DFT results

Q: What does PBE give for cubic MgAg2In in Fm-3m?
A: The B0 is 69 GPa.

Task: estimate the r2SCAN+U result for orthorhombic uranyl chloride (UO2Cl2) in Pnma.
Answer: magnetization M 0.00 μB per atom

Task: estimate the r2SCAN+rVV10 result for orthorhombic PdSeS in Pca21.
Answer: volume per atom 20.5 Å³ per atom

Task: estimate the PBE result for NdAgAs2 in P4/nmm (remark: 4f moments left out).
Answer: magnetization M 0.00 μB per atom